Simulation summary

[r2SCAN+rVV10] Ti4Co3Ni (Amm2): formation energy from the elements = -0.3 eV/atom
[r2SCAN+D3(BJ)] H1 In1 K1 Sb1 (#160), (11-20) surface, 9.1 Å thick: surface formation energy = 0.5 J/m^2